1. low-density amorphous InGaZnO₄ (4.75 g/cm³), In atom (bonded to 5 O; to 6 O without the defect; 2.42 Å from the defect) at an O vacancy (charge +2; the missing O was bonded to 2 In and 1 Zn; nearest metals In at 2.2 Å, Zn at 2.3 Å, In at 2.4 Å, Ga at 3.2 Å and In at 3.5 Å): r2SCAN (remark: not checked against measurements; a learned potential made the glass; includes a lasting rearrangement of the glass; without the cell's charged background, about 0.2 eV higher per unit of positive charge; with the core hole its sign may differ) initial-state In 1s binding-energy shift (relative to its element's mean in the defect-free film) 0.08 eV, initial-state In 1s binding-energy shift (relative to the same atom without the defect) 0.28 eV
2. amorphous oxide with a metal composition of In:Ga:Zn = 3:1:2, In atom (bonded to 5 O; 3.94 Å from the defect) at interstitial H (charge -1; as H on metal; nearest metals In at 1.8 Å, In at 2.1 Å, Zn at 2.6 Å, Ga at 3.1 Å and In at 3.2 Å): r2SCAN (remark: not checked against measurements; a learned potential made the glass; usually not the lowest form at this charge; without the cell's charged background, about 0.2 eV higher per unit of positive charge; with the core hole its sign may differ) initial-state In 1s binding-energy shift (relative to its element's mean in the defect-free film) 0.40 eV, initial-state In 1s binding-energy shift (relative to the same atom without the defect) 0.00 eV
3. amorphous oxide with a metal composition of In:Ga:Zn = 2:1:3, In atom (bonded to 5 O; 2.65 Å from the defect) at interstitial H (charge +1; as a hydroxyl; nearest metals Zn at 2.5 Å, In at 2.7 Å, In at 2.7 Å, In at 2.7 Å and Zn at 2.9 Å): r2SCAN (remark: not checked against measurements; a learned potential made the glass; includes a lasting rearrangement of the glass; without the cell's charged background, about 0.2 eV higher per unit of positive charge; with the core hole its sign may differ) initial-state In 1s binding-energy shift (relative to its element's mean in the defect-free film) 0.36 eV, initial-state In 1s binding-energy shift (relative to the same atom without the defect) 0.20 eV
4. amorphous oxide with a metal composition of In:Ga:Zn = 2:1:1, In atom (bonded to 5 O; to 4 O without the defect; 2.93 Å from the defect) at interstitial H (charge +1; as a hydroxyl; nearest metals Zn at 2.3 Å, In at 2.6 Å, In at 2.7 Å, In at 2.9 Å and In at 2.9 Å): r2SCAN (remark: not checked against measurements; a learned potential made the glass; without the cell's charged background, about 0.2 eV higher per unit of positive charge; with the core hole its sign may differ) initial-state In 1s binding-energy shift (relative to its element's mean in the defect-free film) 0.25 eV, initial-state In 1s binding-energy shift (relative to the same atom without the defect) 0.05 eV
5. amorphous oxide with a metal composition of In:Ga:Zn = 3:2:1, In atom (neighbours O at 2.16, 2.21, 2.23, 2.24 and 2.37 Å; H at 1.87 Å; nearest metal Ga at 3.12 Å; 1.87 Å from the defect) at interstitial H (charge -1; as H on metal; nearest metals In at 1.9 Å, In at 2.0 Å, Ga at 2.8 Å, Ga at 3.0 Å and In at 3.5 Å): r2SCAN (remark: not checked against measurements; a learned potential made the glass; the structure isn't a minimum in HSE06; usually not the lowest form at this charge; without the cell's charged background, about 0.2 eV higher per unit of positive charge; with the core hole its sign may differ) initial-state In 1s binding-energy shift (relative to its element's mean in the defect-free film) 0.23 eV, initial-state In 1s binding-energy shift (relative to the same atom without the defect) 0.04 eV
6. amorphous InGaO_x (In/Ga = 2/1), In atom (with a share of the trapped electrons; neighbours O at 2.12, 2.14, 2.19, 2.36 and 2.64 Å; nearest metal In at 2.84 Å; 1.74 Å from the defect) at an O vacancy (charge 0; the missing O was bonded to 2 In and 1 Ga; nearest metals In at 1.7 Å, In at 1.7 Å, Ga at 2.6 Å, Ga at 3.1 Å and Ga at 3.3 Å): r2SCAN (remark: not checked against measurements; a learned potential made the glass; it may ionize in a larger cell; with the core hole its sign may differ) initial-state In 1s binding-energy shift (relative to its element's mean in the defect-free film) -0.09 eV, initial-state In 1s binding-energy shift (relative to the same atom without the defect) 0.54 eV
7. amorphous oxide with a metal composition of In:Ga:Zn = 3:1:1, In atom (neighbours O at 2.09, 2.15, 2.17, 2.20 and 2.30 Å; nearest metal In at 3.20 Å), defect-free, melt-quenched sample 3: r2SCAN (remark: not checked against measurements; a learned potential made the glass) initial-state In 1s binding-energy shift (relative to its element's mean in the defect-free film) 0.51 eV
8. amorphous oxide with a metal composition of In:Ga:Zn = 4:1:1, In atom (bonded to 6 O; 2.69 Å from the defect) at interstitial H (charge +1; as a hydroxyl; nearest metals In at 2.4 Å, In at 2.6 Å, In at 2.7 Å, Zn at 2.7 Å and In at 3.1 Å): r2SCAN (remark: not checked against measurements; a learned potential made the glass; without the cell's charged background, about 0.2 eV higher per unit of positive charge; with the core hole its sign may differ) initial-state In 1s binding-energy shift (relative to its element's mean in the defect-free film) -0.11 eV, initial-state In 1s binding-energy shift (relative to the same atom without the defect) 0.27 eV